- Nb6WPd [I4/mmm]: DFT-PBEsol elastic constant C33 300.5 GPa, elastic constant C44 66.53 GPa, Poisson's ratio (Hill average) 0.353, longitudinal speed of sound in a polycrystal 5.336 km/s, transverse speed of sound in a polycrystal 2.545 km/s, elastic Debye temperature 331.8 K
- Cs3In3As2 [R-3m], on the lattice of Cs3In3P2: DFT-r2SCAN calculated band gap 0.00 eV
- C26H16O2 [P2_1/c], +1% isotropic strain within the (010) plane: r2SCAN+D3(BJ)-ATM (remark: doubtful: the cell isn't fully relaxed) hole mass (harmonic mean over directions) 2.066 m_e, energy relative to the unstrained cell 0.101 meV/atom, mean in-plane stress, positive in tension 0.171 GPa
- CoRhBr6 [R-3]: DFT-PBEsol volume 22.9 Å³/atom
- La4Au3Ge [Pmm2]: DFT-PBEsol (remark: without LO-TO splitting) highest zone-center phonon 146 cm-1
- TiMn2Al [P4/mmm]: WC formation energy -0.32 eV/atom
- Zn3Bi2S2Cl8 [C2/m]: rev-vdW-DF2 hole mass (harmonic mean over directions) 1.510 m_e
- Au2InGaTe4 [I-42m]: PET-OMat-S (machine-learned potential) (remark: without LO-TO splitting) highest zone-center phonon 182 cm-1